First-principles data

formula & symmetry & method & result \\
\hline
Na$_2$Zn$_2$GeSn & P$\bar{6}$m2 & PET-OMat-S (machine-learned potential) & VRH shear modulus G 20.13 GPa; E$_{VRH}$ 50.88 GPa; c$_{11}$ 85.22 GPa; c$_{12}$ 21.31 GPa; c$_{13}$ 24.78 GPa; c$_{33}$ 36.51 GPa \\
SiGe & P$\bar{6}$m2 & PET-OMAD-S (machine-learned potential) & VRH shear modulus G 46.28 GPa; E$_{VRH}$ 115.2 GPa; relative energy vs. the sphalerite-type polymorph 2.09 meV per atom; Poisson's ratio (Voigt–Reuss–Hill average) 0.245; hardness (Vickers, empirical estimate) 6.989 GPa; v$_L$ (polycrystal) 5.897 km/s \\
MgBeZn$_2$Se$_4$ & R3m & PET-OMAD-S (machine-learned potential) & VRH shear modulus G 25.64 GPa; E$_{VRH}$ 67.29 GPa; c$_{11}$ 97.01 GPa; c$_{12}$ 40.87 GPa; c$_{13}$ 36.15 GPa; c$_{33}$ 117.2 GPa \\
SnGe$_3$Si$_2$N$_8$ & R3m & PET-OMat-S (machine-learned potential) & VRH shear modulus G 154.1 GPa; E$_{VRH}$ 376.1 GPa; c$_{11}$ 472.8 GPa; c$_{12}$ 130.9 GPa; c$_{13}$ 72.07 GPa; c$_{33}$ 520.2 GPa \\
CsRbH$_2$Cl$_4$ & I422 & DFT-PBEsol & VRH shear modulus G 5.89 GPa; E$_{VRH}$ 15.40 GPa; c$_{11}$ 20.76 GPa; c$_{12}$ 12.60 GPa; c$_{13}$ 8.62 GPa \\
InGaAlSb$_3$ & Cmc2$_1$ & DFT-PBEsol & VRH shear modulus G 25.80 GPa; E$_{VRH}$ 65.79 GPa; Poisson's ratio (Voigt–Reuss–Hill average) 0.275; hardness (Vickers, empirical estimate) 3.895 GPa; v$_L$ (polycrystal) 3.997 km/s \\
In2Ga3BAs6 & Pmm2 & PET-OMat-S (machine-learned potential) & VRH shear modulus G 34.32 GPa; E$_{VRH}$ 86.93 GPa; Poisson's ratio (Voigt–Reuss–Hill average) 0.267; hardness (Vickers, empirical estimate) 5.182 GPa; v$_L$ (polycrystal) 4.535 km/s; transverse elastic wave velocity in the polycrystal 2.559 km/s \\
ZnZrO$_3$ & Pnma & SevenNet-0 (machine-learned potential) & VRH shear modulus G 69.45 GPa; E$_{VRH}$ 182.9 GPa; Poisson's ratio (Voigt–Reuss–Hill average) 0.317; v$_L$ (polycrystal) 6.724 km/s; transverse elastic wave velocity in the polycrystal 3.484 km/s; Debye temperature (elastic) 508.9 K \\